ωB97X-V predicts that the reactant complex of the gas-phase ligand exchange Ni(acac)2 + SiH2I2 → Ni(acac)I + SiH2IOC(CH3)(CHC(CH3)(O)) (triplet; acac: acetylacetonate) has a Ni-O bond length (bond that breaks during the reaction) of 1.95 Å, a bond order (Mayer) of the Ni–O bond broken on going from reactants to products of 0.96, a Si-I bond length (bond that breaks during the reaction) of 2.44 Å, a bond order (Mayer) of the Si–I bond broken on going from reactants to products of 1.09, a Ni–I distance (bond formed in the reaction) of 3.10 Å and a Mayer bond order for the nickel–iodine bond established in the course of the reaction of 0.19.